First-principles data

the reaction H2O* + O* → 2 OH* on Ru(10-11) by optB88-vdW//rev-vdW-DF2 (remark: the same calculation in rev-vdW-DF2 missed its lab check) => activation barrier from the separately adsorbed reactants 0.35 eV
H2* + Cl* → HCl* + H* on Mo(110) (8.9 Cl/nm² precoverage), 1.12 nm² surface supercell by rev-vdW-DF2 (remark: this method missed its lab check on clean surfaces' barriers; the barrier may be too high, as the path starts above the reactants' lowest state; the layer rearranges into a higher form than its reference, and a lower one may exist) => activation barrier from the separately adsorbed reactants 0.96 eV
cyclo[CCH2CH2CHCCH2CH2CH]* + O* → cyclo[CCH2CH2CHCCHCH2CH]* + OH* on Ir(111) by r2SCAN+rVV10//rev-vdW-DF2 (remark: the same calculation in rev-vdW-DF2 missed its lab check) => activation barrier from the separately adsorbed reactants 1.29 eV
cyclo[C(CHCH)CHCHCHCH]* + O* → cyclo[C(CHCH)CCHCHCH]* + OH* on Rh(211) by optB88-vdW//rev-vdW-DF2 (remark: the same calculation in rev-vdW-DF2 missed its lab check) => activation barrier from the separately adsorbed reactants 1.06 eV